## InAl₂N₃ (Cmc2₁)
r2SCAN+rVV10 results
formation enthalpy: -1.17 eV atom⁻¹